First-principles data

Formula; Space group; Case; Theory; Remark; Result
Zn3CdSe4; Amm2, No. 38; -; HSE06; -; lowest ω_opt(Γ) (< 0 if imaginary) 22.74 cm^-1
SrTiPd2Al; I-4m2, No. 119; -; PBEsol; -; volume per atom 20.0 Å³ per atom
Sc6Ir3Ni2Pd; Cmmm, No. 65; -; PET-OMat-S (machine-learned potential); -; bulk modulus B0 128 GPa
Pd2Cu2Sn; I4mm; on the lattice of Au2Cu2Sn; HSE06; -; calculated band gap 0.00 eV
CsRbNa2Se2; P4mm; -; DD-RSH-CAM; -; calculated band gap 3.90 eV
NiAs-type TiSe; P63/mmc, No. 194; -; HSE06; -; mean magnitude of the group velocity on the Fermi surface 3.000 10⁵ m/s
Hg5SSeTe3; R3m, No. 160; -2% [0001] uniaxial strain; r2SCAN; -; lowest ω_opt(Γ) (< 0 if imaginary) 11.50 cm^-1
Ga3PAsSb; Imm2, No. 44; fixed Al3PAsSb cell; MS0; -; calculated band gap 0.49 eV
SrZrPd2; P4/mmm; -1.5% biaxial strain in the (001) plane, other dimensions held; rev-vdW-DF2; without LO-TO splitting; highest Γ-point phonon frequency 182 cm^-1
Ag2CdSiSeTe3; Cm; -; PBEsol; doubtful: the gap is so narrow that the bands may be inverted; electron band mass 0.06 m_e
YPd2CuGa2; P-3m1; -; PBEsol; -; lowest ω_opt(Γ) (< 0 if imaginary) 62.30 cm^-1
Ga5P3As2; Imm2; -; GFN1-xTB (tight binding); without LO-TO splitting; highest Γ-point phonon frequency 336 cm^-1